DFT results

With B2GP-PLYP-D3(BJ)//ωB97X-D3(BJ), we obtain for gaseous 1,3-C4F6 (name: hexafluoro-1,3-butadiene) (remark: spin-contaminated) an EA_ad of 0.26 eV.
With DFT-r2SCAN, we obtain for an O atom (bonded to 1 In, 1 Ga and 1 Zn; 3.00 Å from the defect) at an O vacancy holding one H (charge +1; as H on metal; the missing O was bonded to 2 Ga and 1 Zn; nearest metals Ga at 1.7 Å, Ga at 1.9 Å, Zn at 2.0 Å, In at 3.2 Å and Zn at 3.4 Å) in amorphous InGaZnO_x (In/Ga/Zn molar ratio 1/1/2) (remark: such values missed their lab check; a learned potential made the glass) a ¹⁷O NMR quadrupolar coupling parameter C_Q of 5.18 MHz and a η (EFG) of 0.11.